Calculated properties

According to r²SCAN+rVV10, monoclinic CsScP₂Se₃S₄ (C2, monoclinic) has an average net Bader charge per Cs atom of 0.84 e, an average net Bader charge per Sc atom of 1.85 e, an average net Bader charge per P atom of 1.16 e, an average net Bader charge per Se atom of -0.47 e and an average net Bader charge per S atom of -0.90 e. At the DFT (r2SCAN) level, orthorhombic lanthanum indium germanide LaInGe (Cmcm, orthorhombic) shows an ε′(633 nm) of 0.22 and an imaginary part of the dielectric constant at a wavelength of 633 nm of 25. According to r²SCAN+rVV10, monoclinic copper tin arsenide CuSn₂As₃ (Cc, monoclinic) (remark: metallic, and in good metals electrons carry most of the heat) has a Pugh's ratio B/G of 2.02, a vl of 4.35 km/s, a shear wave velocity of 2.38 km/s, a Debye sound velocity vD of 2.65 km/s, a Debye temperature of 269 K and a minimum lattice thermal conductivity of 0.59 W/m-K. According to DFT (r2SCAN), tetragonal potassium sodium scandium fluoride K₂NaScF₆ (I4/m, tetragonal) has a formation energy of -3.58 eV per atom.